formula & space group & system & theory & net magnetic moment μ [μB/atom] \\
\hline
L12 CrPd3 & Pm-3m & +0.8% biaxial strain in the (001) plane & PBEsol & 0.0 \\
monoclinic CuO$_6$Pb$_2$W & C2/m & - & r2SCAN & 0.1 \\